DFT results

Compound, Symmetry, Theory, Formation energy from the elements [eV atom⁻¹]
Co3NiSi4, R3, PBEsol, -0.69
Sn2GeC, P3m1, PBEsol, 0.64